DFT results

formula & symmetry & system & theory & result \\
\hline
tetragonal Ag2FeGeS4 & I-42m, tetragonal & - & r²SCAN & first-neighbor distance r(Ge–S) 2.25 Å; first-neighbor distance r(Fe–S) 2.33 Å; first-neighbor distance r(Ag–S) 2.54 Å \\
rhombohedral V2CSb & R-3m, rhombohedral & - & r²SCAN & calculated Eg 0.00 eV \\
tetragonal Na2BaTiO4 & I-42m, tetragonal & - & r²SCAN & ab-plane hole mass 5.0 m_0; c-axis hole mass mh,c 3.5 m_0 \\
orthorhombic Hf2ZrPdCu2Al3 & Amm2, orthorhombic & - & r²SCAN & CIE L* 77; a* 0.00; yellowness (b*) 1; C* (CIELAB color) 1 \\
monoclinic Ba2PtRhO6 & C2/m, monoclinic & - & r²SCAN & formation enthalpy -1.75 eV per atom \\
tetragonal LaMg4Si2 & P4_2/mnm, tetragonal & - & r²SCAN & plasma energy 4.04 eV; square root of the mean-square Fermi velocity 6.69 ×10⁵ m/s; electrical resistivity times electron MFP 22.1 ×10⁻¹⁶ Ω m²; min. plasma freq. 3.78 eV; largest principal value of ωp 4.51 eV; product of resistivity and electron mean free path along the most favourable axis 17.8 ×10⁻¹⁶ Ω m² \\
orthorhombic ZrNi5Si2 & Immm, orthorhombic & - & r²SCAN & interband ε2 at 0.5 eV 82; interband ε2 at 0.75 eV 55; interband ε2 at 1 eV 36; interband ε2 at 1.25 eV 33; interband ε2 at 1.5 eV 28; interband ε2 at 2 eV 22 \\
monoclinic Sc4As2TeSe & P2/m, monoclinic & - & r²SCAN & mean imaginary dielectric constant ε₂ due to interband transitions at wavelengths of 800 to 2500 nm 5.0 \\
monoclinic GdNpO5 & C2/c, monoclinic & - & r²SCAN & ΔE_hull 27 meV per atom; cohesive energy 6.30 eV per atom; crystallographic density Dx 7.13 g/cm³; spin-orbit-corrected formation energy per atom -3.130 eV per atom \\
tetragonal BaSr3Pt & I4mm, tetragonal & - & r2SCAN+rVV10 & DOS at EF 0.59 per eV per atom \\
tetragonal Pd9PtSn2 & P4/mmm, tetragonal & - & r²SCAN & product of resistivity and electron mean free path along the least favourable axis 21.1 ×10⁻¹⁶ Ω m² \\
Mn2FeSbO6 & P21/c & - & r2SCAN+U & me* 2.80 m_0 \\
cubic ordered In0.875Al0.125 & Fm-3m, cubic & - & r²SCAN & electric field gradient Vzz at Al 0.00 ×10²¹ V/m² \\
orthorhombic Co2Pd4As3 & Amm2, orthorhombic & - & r²SCAN & average Bader volume per Co atom 10.9 Å³; average Bader volume per Pd atom 15.3 Å³; average Bader volume per As atom 14.6 Å³ \\
La12ScCo7 & R-3 & - & r²SCAN & calculated Eg 0.00 eV \\
orthorhombic Ag3Sb & Pmmn, orthorhombic & - & r²SCAN & C44 12.0 GPa; C55 24.5 GPa; C66 24.0 GPa \\
Y2Pt3GaSi4 & P-4m2 & - & r²SCAN & ħω_p (intraband, unscreened) 4.91 eV; lowest of the three principal unscreened plasma energies 2.76 eV; lowest plasmon energy ħω_pl 17.46 eV; solar energy absorption of an opaque layer 45 %; T_vis of a 10 nm film 29 %; hyperbolic bandwidth 0.00 eV \\
orthorhombic Sr2Ag3Al5 & Ibam, orthorhombic & - & r²SCAN & volume-normalized absorption cross section of a small nanosphere in water (400–700 nm) 23 μm²/μm³; volume-normalized absorption cross section of a small nanosphere in water (700–1350 nm) 5.3 μm²/μm³ \\
orthorhombic Rb2LiBaBr5 & Cmc2_1, orthorhombic & - & r2SCAN+rVV10 & absolute value of the nuclear quadrupole coupling constant of barium 35.4 MHz; highest pure quadrupole resonance frequency of barium 20.1 MHz \\
monoclinic CaY2Ni4Al2 & C2/m, monoclinic & - & r²SCAN & Ca 3d PDOS at EF (states/eV/Ca atom) 0.25; Y 4d PDOS at EF (states/eV/Y atom) 0.73; Ni 3d PDOS at EF (states/eV/Ni atom) 0.46; Al 3p PDOS at EF (states/eV/Al atom) 0.51 \\
triclinic C22H24N2NiO8 & P-1, triclinic & - & r2SCAN+rVV10 & formation enthalpy -0.36 eV per atom \\
monoclinic BaCu2SnS4 & C2, monoclinic & - & r²SCAN & effective mass of holes in a direction inclined at 7° to [10−1] 1.4 m_0; hole effective mass along b 1.4 m_0; effective mass of holes in a direction inclined at 19° to [101] 7.1 m_0 \\
rhombohedral Ca2PbNpO6 & R3, rhombohedral & 237Np Mössbauer effect & r²SCAN & Np isomer shift δ (vs. NpAl2) -60 mm/s \\
Cs2SeS4 & C2/m & - & r2SCAN+rVV10 & V/N 30.2 Å3/atom \\